DFT results

formula, system, theory, remark, result
α-cristobalite SiO2(101) with 4.9 single silanols per nm², "reaction O-H* + SiMe3(OMe) + MeNH2 → O-SiMe3* + MeOH + MeNH2 (first ligand exchange), 1.63 nm² cell", rev-vdW-DF2//r2SCAN+rVV10, not checked against measurements, "co-adsorption energy of both molecules before reaction, negative if bound -1.61 eV; reaction energy from separated reactants to separated products -0.19 eV; E_rxn at the most stable site found (separated products vs. separated reactants) -0.42 eV; energy of the adsorbed products relative to the separated reactants, before desorption -1.42 eV; overall ΔE for desorbing the two volatile by-products 1.23 eV"
Si(100)-(2×1) surface with every surface dimer terminated by one H per atom, "etch step (*Si)2(*SiH)SnF + HF(g) + H2O(g) → (*Si)(*SiH)SnF2 + *SiH + H2O(g) (HF breaking the Sn-Si back bond, with H2O as the proton's relay; Sn in place of the reacting Si atom), 1.18 nm² surface cell", HSE06-D3(BJ)//r2SCAN+rVV10, not checked against measurements, "co-adsorption energy of both molecules before reaction (negative if bound) -1.03 eV; reaction energy from the separated reactants to the separated products 0.15 eV; ΔE from separated reactants to adsorbed products, prior to desorption -0.33 eV; energy to desorb the gaseous product 0.48 eV"
"beta-Si3N4 (0001) surface, 6.0 NH2/nm² + 6.0 NH/nm²", "reaction N-Hf(NMe2)3* + NH3 + NH3 → N-Hf(NH2)(NMe2)2* + HNMe2 + NH3 (co-reactant's ligand exchange; following N-H* + Hf(NMe2)4 → N-Hf(NMe2)3* + HNMe2; the grafted Hf is bonded to one NH and one NH2 of the surface), 1.50 nm² surface cell", RPBE//r2SCAN+rVV10, not checked against measurements, "co-adsorption energy of both molecules before reaction, negative if bound -0.35 eV; reaction energy from separated reactants to separated products -0.51 eV; E_rxn at the most stable site found (separated products vs. separated reactants) -0.39 eV; energy of the adsorbed products relative to the separated reactants, before desorption 0.28 eV; overall ΔE for desorbing the two volatile by-products -0.79 eV"
"a-Si2N2O (1.7 NH2 nm⁻², 3.4 OH nm⁻², 3.4 NH nm⁻²)", "etch step (*NH)2(*O)SiF + HF(g) + NH3(g) → (*NH)(*O)SiF2 + *NH2 + NH3(g) (HF breaking the Si-N back bond, with NH3 as the proton's relay), Si site with initial bond lengths Si–F 1.59 Å, Si–O 1.64 Å, Si–N 1.69 and 1.71 Å, 1.71 Å bond cleaved, 1.18 nm² cell", rev-vdW-DF2//r2SCAN+rVV10, "not checked against measurements; one patch of a glass that a learned potential made; one site of one small amorphous model; the surface is metastable, as it has a lower form", co-adsorption energy of the two reactant molecules (negative if bound) -1.27 eV
AlN(0001) with a mixed 3:1 NH2:NH3 termination covering all outermost Al atoms, "etch step *Al + *NH2 + HF(g) + H2O(g) → *Al-F + H2O(g) + NH3(g) (HF turning NH2 into NH3, with H2O as the proton's relay), 1.00 nm² surface cell", r2SCAN+rVV10, not checked against measurements; the polar slab has an unscreened field, co-adsorption energy of the two reactant molecules (negative if bound) -1.13 eV; reaction energy from separated reactants to separated products -1.71 eV; reaction energy before product desorption (relative to isolated reactants) 0.14 eV
(100) germanium with a 2×1 dimer reconstruction and every dimer atom singly H-terminated, "etch step (*Ge)GeF3 + HF(g) + H2O(g) → *GeH + GeF4(g) + H2O(g) (HF breaking the last Ge-Ge back bond, with H2O as the proton's relay; once the site has reacted with 2 HF), 1.28 nm² surface cell", rev-vdW-DF2//r2SCAN+rVV10, not checked against measurements, co-adsorption energy of the two reactant molecules (negative if bound) -0.99 eV
"Si0.5Ge0.5(100)-(2×1), with one H on each dimer atom", "etch step (*Ge)(*GeH)(*Si)SiF + HF(g) + H2O(g) → (*Ge)(*Si)SiF2 + *GeH2 + H2O(g) (HF breaking the Si-Ge dimer bond, with H2O as the proton's relay), at a site where one Si atom starts bonded to F at 1.61, Si at 2.36, Ge at 2.39, Ge at 2.45 Å, 1.22 nm² cell", HSE06-D3(BJ)//r2SCAN+rVV10, not checked against measurements; one random arrangement of the alloy, "co-adsorption energy of both molecules before reaction (negative if bound) -0.79 eV; reaction energy from the separated reactants to the separated products -1.34 eV; ΔE from separated reactants to adsorbed products, prior to desorption -1.53 eV; energy to desorb the gaseous product 0.19 eV"
"fluorinated rutile SnO2(110), with 4.7 terminal F and 4.7 bridging F per nm²", "etch step *SnF + *O + HF(g) + HF(g) → *SnF-F + *O-H + HF(g) (HF splitting its H-F bond over SnF and O, with a second HF as the proton's relay), 1.29 nm² cell", rev-vdW-DF2//r2SCAN+rVV10, not checked against measurements; sensitive to the slab's thickness, co-adsorption energy of the two reactant molecules (negative if bound) -0.76 eV
"a-Al2O3 surface, OH coverage 7.2 nm⁻²", "etch step *Al + *OH + HF(g) + H2O(g) → *Al-F + H2O(g) + H2O(g) (HF turning OH into H2O, with H2O as the proton's relay), 1.11 nm² surface cell", RPBE//r2SCAN+rVV10, "not checked against measurements; one patch of a glass that a learned potential made; the surface is metastable, as it has a lower form", "co-adsorption energy of both molecules before reaction (negative if bound) -0.73 eV; reaction energy from the separated reactants to the separated products -0.57 eV; reaction energy ΔE = E(separated products) − E(separated reactants), best site found -0.76 eV; ΔE from separated reactants to adsorbed products, prior to desorption -0.64 eV"